| Crystal | Symmetry | System | Method | Remark | Result |
|---|---|---|---|---|---|
| Mo1 Se1 Te1 | No. 187 | - | PBE+D3(BJ) | doubtful | m_e* 0.48 m₀ |
| ordered Ba₀.₅Sr₀.₅TiO₃ | No. 8 | under biaxial strain of -1.5% in the (001) plane | GGA-PBE | doubtful | directionally averaged hole effective mass (harmonic mean) 1.317 m₀ |
| I6 Ti1 V1 | No. 162 | under uniaxial strain of +0.5% in the [0001] direction | GGA-PBE | - | density of states within about 0.2 eV of the Fermi energy 0.570 states/eV per atom; spin polarisation in the vicinity of the Fermi level 54.38 %; maximum local spin moment 2.065 μB |
| Au1 Ga1 Re2 | No. 123 | - | PET-OMat-S (machine-learned potential) | - | shear modulus (VRH average) 83.60 GPa; E_Hill 223.4 GPa; elastic tensor component C11 273.3 GPa; elastic tensor component C12 217.2 GPa; elastic tensor component C13 198.1 GPa; elastic tensor component C33 270.7 GPa |
| ordered Sn₀.₅Si₀.₁₂₅Ge₀.₃₇₅ | No. 8 | - | PET-OMAD-S (machine-learned potential) | - | cell volume per atom 28.1 A^3/atom |
| Zn2NCl | P3m1 | +1% biaxial strain in the (0001) plane | PET-MAD-S 1.6+D3(BJ) (machine-learned potential) | - | lowest Γ-point phonon frequency excluding acoustic modes (imaginary reported as negative) 80.00 cm-1 |
| ordered Hf₀.₅Zr₀.₅S₂ | No. 10 | - | PBE+D3(BJ) | - | formation energy -1.68 eV/atom |
| Hf2ZrMoN4 | P2/m | - | optB86b-vdW | doubtful: it includes the strain energy of another functional's geometry | formation energy -1.61 eV/atom |